Simulation summary

Crystal, Symmetry, Method, Width of the hyperbolic frequency range [eV], Average interband ε₂ between 800 and 2500 nm
YRhIn2, Cmcm, r2SCAN, 0.00, 29
Ca1 Ni1 Si1, P21/c, r2SCAN, 0.00, 33
Sc2RuAuC, P4/mmm, r2SCAN, 0.00, 36
Nb3 Sb1 V8, P3m1, r2SCAN, 0.00, 56
Ag1 Ca2 Ni1, Amm2, r2SCAN, 0.00, 27
Ir1 Pd2 Rh5, I4/mmm, r2SCAN, 0.00, 102
Hf2 In1 Zn1, I4/mmm, r2SCAN, 0.00, 29
Ca1 Mg3 Y2, P4/mmm, r2SCAN, 0.00, 27
Th4AmO10, I4/mmm, r2SCAN, 0.13, 0.55
Ga1 In2 Ir2, Immm, r2SCAN, 0.00, 39
Ba4ZnIn, P4/mmm, r²SCAN+rVV10, 0.00, 26
Cu1 Sc2 Ti1, P4/mmm, r2SCAN, 0.00, 36
Mg2 Pt1 Zr1, Cmcm, r2SCAN, 0.00, 38
Ca1 In3 Mg2, P63/mmc, r2SCAN, 0.00, 71
CaNi5Sn3, Cmcm, r2SCAN, 0.00, 36
Au1 Mg2 Zn1, Cmcm, r2SCAN, 0.00, 51